V_O near the a-SiO₂/β-Ga₂O₃(2̄01) interface, 5.1 Å into the amorphous SiO2 from interface 1, total charge 0, reaction: Si-Si + a free H atom → Si• + H-Si, or a bridge of H / LC-ωPBE + transition-state theory with a kT/h prefactor (remark: one path at one site in one model; not checked against measurements) / log10 of the backward rate constant in s⁻¹, including ZPE correction, at 125 °C -1.7 / log10 of the backward rate constant in s⁻¹, including ZPE correction, at 400 °C 4.5
•Si≡Si3 defect near the Si₂N₂O/Si(001) interface, 1.0 Å into the Si from interface 2, total charge 0, reaction: Si• + H2O → Si-OH + H / r2SCAN + transition-state theory with a kT/h prefactor (remark: one path at one site in one model; the bonds that change differ from those named; the released atom ends up bonded, not free; not checked against measurements) / log10 of the backward rate constant in s⁻¹, including ZPE correction, at 125 °C -1.4 / log10 of the backward rate constant in s⁻¹, including ZPE correction, at 400 °C 4.6
a Si dangling bond (backed by three O) near the interface of SiO2 on Si0.75Ge0.25(110) strained to Si, 4.3 Å into the amorphous SiO2 from interface 2, total charge 0, reaction: Si• + H2S → Si-SH + H / HISS + transition-state theory with a kT/h prefactor (remark: one path at one site in one model; the bonds that change differ from those named; only one step of a longer route, starting from an intermediate; not checked against measurements) / log10 of the backward rate constant in s⁻¹, including ZPE correction, at 125 °C 4.1 / log10 of the backward rate constant in s⁻¹, including ZPE correction, at 400 °C 7.9
Ga dangling bond back-bonded to three As atoms near the HfO₂/GaAs(110) interface, 1.0 Å into the GaAs from interface 1, the upper (110) face of GaAs against HfO2, total charge 0, reaction: Ga• + H2O → Ga-OH + H / RPBE + transition-state theory with a kT/h prefactor (remark: one path at one site in one model; the released atom ends up bonded, not free; may include a change elsewhere in the stack; not checked against measurements) / log10 of the backward rate constant in s⁻¹, including ZPE correction, at 125 °C -0.2 / log10 of the backward rate constant in s⁻¹, including ZPE correction, at 400 °C 5.4
O vacancy near the a-Al₂O₃/monolayer-MoS₂ interface, 6.2 Å into the amorphous Al2O3 from interface 1, total charge 0, reaction: the O vacancy + H2 → 2 H on its cations / HISS + transition-state theory with a kT/h prefactor (remark: one path at one site in one model; may include a change elsewhere in the stack; more than one step, with one saddle converged; not checked against measurements) / log10 of the backward rate constant in s⁻¹, including ZPE correction, at 125 °C -27.3 / log10 of the backward rate constant in s⁻¹, including ZPE correction, at 400 °C -10.6
Si_2O≡Si dangling bond near the Si(001)/HfSiO₄ interface, 0.7 Å into the Si from interface 1, the upper (001) face of Si against HfSiO4, total charge +1, reaction: Si-H + H in a bond of the channel → bare Si + H2 / HISS + transition-state theory with a kT/h prefactor (remark: one path at one site in one model; the same calculation in HSE06 missed its lab check) / log10 of the backward rate constant in s⁻¹, including ZPE correction, at 125 °C 3.5 / log10 of the backward rate constant in s⁻¹, including ZPE correction, at 400 °C 7.6